Compound; Space group; System; Functional; Remark; Result; measured
HoHfN2; P4/mmm, no. 123; -; r2SCAN; -; heat of formation -1.94 eV per atom; -
CuMgGaTe3; Cm; (010) surface; r2SCAN+rVV10; -; surface formation energy 0.45 J/m²; -
Ca26CdO27; Fm-3m; -; r2SCAN0; -; computed Eg 6.56 eV; -
TaRhGa; P-62m, no. 189; (30-32) surface plane; r2SCAN; -; vacuum work function 4.47 eV; -
ZnSb2O6; P42/mnm; -; r2SCAN; -; "surface energy weighted by Wulff facet area fractions 1.391 J/m²; relative area of the most exposed facet family in the Wulff construction 33 %; flatness of the Wulff construction 1; elongation ratio of the Wulff shape 1.26; sphericity of the Wulff shape 0.94; formation energy of a 5-nanometer particle -1.478 eV per atom"; -
Sb(N3)3; R-3, no. 148; -; HSE06; -; computed Eg 3.66 eV; -
Fe5Al; C2/m; -; r2SCAN; -; "max. atomic moment 2.75 Bohr magnetons; μ_0M_s 2.03 T; magnitude of the spin polarization at the Fermi level 47 %; magnetic energy difference ΔE = E_other − EFM (lowest-energy other order) 54 meV per magnetic atom"; -
Ni2GeSi; P21/m, no. 11; cobalt interstitial defect; r2SCAN; with one Ni atom pushed out of its site; volume occupied by a single inserted Co atom 12.0 Å^3; -
Mg2MoO4; P4122, no. 91; (110) surface plane; r2SCAN+U; -; surface formation energy 1.36 J/m²; -
NbNiTe5; Cmcm, no. 63; -; r2SCAN+rVV10; -; "shear modulus 19 GPa; Young's modulus of elasticity 48 GPa"; -
Sb4P3O16Se; Cm; (001) surface; r2SCAN+rVV10; -; surface formation energy 0.26 J/m²; -
Cu2NiSiO5; C2/m, no. 12; -; r2SCANh; -; computed Eg 2.67 eV; -
Zr3Tc2Tl; P-3m1, no. 164; -; r2SCAN; -; K0 149 GPa; -
SrCu4As2; R-3m, no. 166; (10-17) surface plane; r2SCAN; on (10−17), next to Cu; "ΔE‡_diss(H2*, r²SCAN) 0.41 eV; kinetic barrier to dissociative adsorption of H2 gas with the r2SCAN meta-GGA 0.309 eV; r²SCAN co-adsorption energy of adjacent H2 fragments -0.46 eV; r2SCAN transition-state energy for H2 dissociation 0.31 eV"; -
Ni2Si; Pnma, no. 62; -; r2SCAN; -; heat of formation -0.53 eV per atom; formation enthalpy = -132 kJ/mol, or -0.455 eV/atom (anti-PbCl2 type, low-temperature form, 298 K)
NiPt2Te2; C2/c; -; r2SCAN+rVV10; -; average volume per atom 18.3 Å³ per atom; -
MgAuZn2; P63mc, no. 186; -; PBEsol; -; K0 91 GPa; -
TiMo2C2; C2/c, no. 15; -; r2SCAN; -; "crystal density 7.49 g cm⁻³; E_compound − E_competing phases 105 meV per atom; cohesive energy (E_coh) 6.64 eV per atom; density of states at the Fermi level 0.42 per eV per atom"; -
CoZn4; P213, no. 198; -; r2SCAN+rVV10; -; magnetic moment per atom 0.00 Bohr magnetons per atom; -
Fe5AlSi4; R-3m; slab: large; r2SCAN; -; "ΔE_H* (r2SCAN) -0.67 eV; ΔE_S* (r2SCAN) -1.88 eV; E_ads(H) − E_ads(S) (r2SCAN) 1.21 eV"; -
orthorhombic perovskite LaInO3; -; -; r2SCAN (on a learned potential's structures, which DFT didn't relax again where its forces were small, with any size correction from that potential's own relaxations); -; Em (H_i, 3D) 0.544 eV; -
W24Mo7Ge; Fm-3m; (110) surface; r2SCAN; -; surface formation energy 3.28 J/m²; -
half-Heusler MgPdSb; F-43m; -; r2SCAN; -; average volume per atom 20.8 Å³ per atom; -
NbO2; P21/c, no. 14; -; HSE06; -; computed Eg 1.18 eV; NbO2 (I41/a): band gap = 0.88 eV